Computed values

According to GFN1-xTB (tight binding), orthorhombic In5As4Sb [Imm2, no. 44] has a min. optical phonon freq. at Γ (imag. as negative) of -30.50 1/cm.
At the TPSSh level, tetragonal BeAg2TiS4 [I-42m, no. 121] shows a calculated Eg^dir of 2.002 eV.
According to r2SCAN+rVV10, hexagonal Ti3Ir2NiZn3 [P-62m, no. 189] has a calculated band gap of 0.00 eV.
According to OFR2, tetragonal AgNiP [P4/nmm, no. 129] (lattice parameters set to MgNiP values) has a calculated band gap of 0.00 eV.
According to HSE06 hybrid DFT, SrMgCu2Ag2 [P-3m1] has a formation energy from the elements of -0.10 eV per atom.
At the r2SCAN meta-GGA level, tetragonal GaSc4N5 [I4/m, no. 87] shows a hole effective mass (harmonic mean over directions) of 0.404 mₑ, a G_Hill of 145.4 GPa, a Hill-averaged Young's modulus of 355.4 GPa, a C11 of 385.0 GPa and a C12 of 132.5 GPa.
According to r2SCAN meta-GGA, WAs2 [C2/m] has a shortest W–neighbor distance in the first coordination shell of 2.583 Å and a longest W bond length in the first coordination shell of 3.349 Å.
According to HSE06 hybrid DFT, orthorhombic CuPSe [Pnma, no. 62] has a density of electronic states g(E) within roughly 0.4 eV on either side of the Fermi level of 0.098 states/eV per atom.
At the rVV10 level, monoclinic HfTaSe4 [C2/m, no. 12] shows a calculated band gap of 0.00 eV.
According to r2SCAN meta-GGA, tetragonal SrCuCl4 [I4/mcm, no. 140] (remark: not the ground state) has a conduction-band effective mass of 1.14 mₑ.
According to BEEF-vdW, Al3TiRh4 [P4/mmm] has a density of electronic states g(E) within roughly 0.2 eV on either side of the Fermi level of 0.567 states/eV per atom.
According to r2SCAN meta-GGA, tetragonal CsAgC2 [P4/mmm, no. 123] has a min. optical phonon freq. at Γ (imag. as negative) of 29.95 1/cm, a mean high-frequency relative permittivity of 3.092, a n_avg (long-wavelength limit, mean over directions) of 1.758 and a Δn (ne − no) of 0.400.